formula  space group  case  functional  dNN(Y) in the bulk [Å]  Löwdin partial charge of Y in bulk material [e]
W  Im-3m  Y on W's site at the 1/2⟨111⟩ 71° mixed dislocation, Burgers vector 1/2⟨111⟩, line along ⟨111⟩, glide plane (110), one defect per 8.2 Å of line  PBEsol  2.79  -0.44